Simulation summary

According to scalar-relativistic r2SCAN, an isolated pair of neutral Be and Co atoms (lowest electronic state found, spin-unrestricted) has a ⟨S²⟩ at 0.35 Å of 0.75, a ⟨S²⟩ at 0.4 Å of 0.75, a ⟨S²⟩ at 0.45 Å of 0.75, a ⟨S²⟩ at 0.5 Å of 0.75, a ⟨S²⟩ at 0.6 Å of 0.75 and a ⟨S²⟩ at 0.7 Å of 0.75. At the scalar-relativistic r2SCAN level, the Nb + Sb system (two neutral atoms in free space) (unrestricted formalism, lowest electronic state obtained) shows a ⟨S²⟩ at 0.8 Å of 0.00, a ⟨S²⟩ at 0.9 Å of 0.00, a ⟨S²⟩ at 1 Å of 0.00, a ⟨S²⟩ at 1.1 Å of 0.00, a ⟨S²⟩ at 1.2 Å of 0.00 and a ⟨S²⟩ at 1.3 Å of 2.01. At the scalar-relativistic r2SCAN level, the N + V system (two neutral atoms in free space) (unrestricted formalism, lowest electronic state obtained) shows a ⟨S²⟩ at 0.35 Å of 0.00, a ⟨S²⟩ at 0.4 Å of 0.00, a ⟨S²⟩ at 0.45 Å of 2.00, a ⟨S²⟩ at 0.5 Å of 2.00, a ⟨S²⟩ at 0.6 Å of 2.00 and a ⟨S²⟩ at 0.7 Å of 6.00. According to scalar-relativistic r2SCAN, an isolated pair of neutral Ar and Re atoms (lowest electronic state found, spin-unrestricted) has a ⟨S²⟩ at 0.3 Å of 0.76, a ⟨S²⟩ at 0.35 Å of 0.77, a ⟨S²⟩ at 0.4 Å of 0.76, a ⟨S²⟩ at 0.45 Å of 0.76, a ⟨S²⟩ at 0.5 Å of 0.76 and a ⟨S²⟩ at 0.6 Å of 0.76. According to scalar-relativistic r2SCAN, the Ar + Ti system (two neutral atoms in free space) (unrestricted formalism, lowest electronic state obtained) has a ⟨S²⟩ at 0.2 Å of 2.02, a ⟨S²⟩ at 0.25 Å of 0.00, a ⟨S²⟩ at 0.3 Å of 0.00, a ⟨S²⟩ at 0.35 Å of 0.00, a ⟨S²⟩ at 0.4 Å of 2.00 and a ⟨S²⟩ at 0.45 Å of 2.00. At the scalar-relativistic r2SCAN level, the Cu + Y system (two neutral atoms in free space) (unrestricted formalism, lowest electronic state obtained) shows a ⟨S²⟩ at 0.25 Å of 0.00, a ⟨S²⟩ at 0.3 Å of 0.00, a ⟨S²⟩ at 0.35 Å of 0.00, a ⟨S²⟩ at 0.4 Å of 0.00, a ⟨S²⟩ at 0.45 Å of 0.00 and a ⟨S²⟩ at 0.5 Å of 0.00. At the scalar-relativistic r2SCAN level, the Ar + La system (two neutral atoms in free space) (unrestricted formalism, lowest electronic state obtained) shows a ⟨S²⟩ at 1.2 Å of 8.76, a ⟨S²⟩ at 1.3 Å of 3.84, a ⟨S²⟩ at 1.4 Å of 3.76, a ⟨S²⟩ at 1.5 Å of 0.76, a ⟨S²⟩ at 1.6 Å of 0.76 and a ⟨S²⟩ at 1.8 Å of 0.77. At the scalar-relativistic r2SCAN level, the Nb + Lu system (two neutral atoms in free space) (unrestricted formalism, lowest electronic state obtained) shows a ⟨S²⟩ at 1.4 Å of 1.01, a ⟨S²⟩ at 1.5 Å of 1.01, a ⟨S²⟩ at 1.6 Å of 1.01, a ⟨S²⟩ at 1.8 Å of 1.01, a ⟨S²⟩ at 2 Å of 2.04 and a ⟨S²⟩ at 2.2 Å of 2.09. At the scalar-relativistic r2SCAN level, an isolated pair of neutral Be and Pt atoms (lowest electronic state found, spin-unrestricted) shows a ⟨S²⟩ at 1 Å of 0.00, a ⟨S²⟩ at 1.1 Å of 0.00, a ⟨S²⟩ at 1.2 Å of 0.00, a ⟨S²⟩ at 1.3 Å of 0.00, a ⟨S²⟩ at 1.4 Å of 0.00 and a ⟨S²⟩ at 1.5 Å of 0.00. At the scalar-relativistic r2SCAN level, the He + Ge system (two neutral atoms in free space) (unrestricted formalism, lowest electronic state obtained) shows a ⟨S²⟩ at 0.3 Å of 2.01, a ⟨S²⟩ at 0.35 Å of 2.01, a ⟨S²⟩ at 0.4 Å of 2.01, a ⟨S²⟩ at 0.45 Å of 2.01, a ⟨S²⟩ at 0.5 Å of 2.01 and a ⟨S²⟩ at 0.6 Å of 2.01. According to scalar-relativistic r2SCAN, the Zr + Cs system (two neutral atoms in free space) (unrestricted formalism, lowest electronic state obtained) has a ⟨S²⟩ at 0.8 Å of 0.76, a ⟨S²⟩ at 0.9 Å of 3.76, a ⟨S²⟩ at 1 Å of 3.76, a ⟨S²⟩ at 1.1 Å of 3.76, a ⟨S²⟩ at 1.2 Å of 0.77 and a ⟨S²⟩ at 1.3 Å of 8.76. At the scalar-relativistic r2SCAN level, an isolated pair of neutral O and Ti atoms (lowest electronic state found, spin-unrestricted) shows a ⟨S²⟩ at 0.125 Å of 0.00, a ⟨S²⟩ at 0.15 Å of 0.00, a ⟨S²⟩ at 0.2 Å of 0.00, a ⟨S²⟩ at 0.25 Å of 0.00, a ⟨S²⟩ at 0.3 Å of 0.00 and a ⟨S²⟩ at 0.35 Å of 0.00.